DFT results

r²SCAN run on am-InGaZnO4, In atom (bonded to 5 O; 3.52 Å from the defect) at an O vacancy (charge 0; the missing O was bonded to 1 In and 3 Zn; nearest metals Zn at 1.7 Å, Zn at 1.9 Å, In at 2.0 Å, Zn at 2.5 Å and Ga at 3.5 Å) (remark: not checked against measurements; a learned potential made the glass; it may ionize in a larger cell; with the core hole its sign may differ) finished: initial-state In 1s binding-energy shift (relative to its element's mean in the defect-free film) = 0.08 eV, initial-state In 1s binding-energy shift (relative to the same atom without the defect) = 0.14 eV